Calculated properties

tetragonal BaSrF₄ [P4/mmm, #123] by TPSS => energy of formation -3.9 eV/atom
rhombohedral MgZn₄S₄Se [R3m, #160], uniaxially strained by -0.75% along [11̄00] by DFT-LDA => calculated band gap 1.6 eV
rhombohedral Bi₂RuFeO₆ [R3, #146], biaxial ε_∥ = +1.2%, (0001) plane by MACE-MPA-0 (machine-learned potential) (remark: not the ground state) => volume 13 Å³/atom
CdZnSe2 [P3m1] by optB88-vdW => volume 27 Å³/atom
tetragonal TiFe₂Co₂Ni₇ [P4̄m2, #115], lattice parameters set to MnFe₂Co₂Ni₇ values by vdW-DF-cx => calculated band gap 0.0 eV
zinc blende CdS [F4̄3m, #216], biaxial ε_∥ = +2%, (001) plane by PBE0 => calculated band gap 2.4 eV; vs measured: unstrained CdS (cubic, F-43m): band gap 2.41 eV
MnP-type PdSi, (010) plane strained biaxially by +2.4%, remaining dimensions unchanged by r2SCAN meta-GGA => density of states within about 0.2 eV of the Fermi level 0.252 states/eV per atom
hexagonal WMoN₂ [P6̄m2, #187], biaxial ε_∥ = +2%, (0001) plane by rSCAN => density of states within about 0.2 eV of the Fermi level 0.549 states/eV per atom, mean Fermi velocity 6.059 10⁵ m/s
Pb2TiNbO6 [P4/mmm] by GGA-PBEsol => density of states within about 0.2 eV of the Fermi level 0.242 states/eV per atom, spin polarisation near the Fermi level 1.62 %, shear modulus (Hill average) 78.53 GPa, Young's modulus (Hill average) 207.1 GPa, largest spin moment on one atom 0.070 μB, Poisson's ratio (Hill average) 0.319
orthorhombic K₃TaNb₂O₉ [Amm2, #38], biaxial ε_∥ = +3%, (100) plane by GGA-PBEsol => volume 13 Å³/atom
rhombohedral Sb₂Ga₃N₃As₂ [R3m, #160] by rev-vdW-DF2 => energy of formation -0.2 eV/atom
WSe₂, free-standing 2D crystal, lattice parameters set to PtSe₂ values by r2SCAN meta-GGA => work function 5.0 eV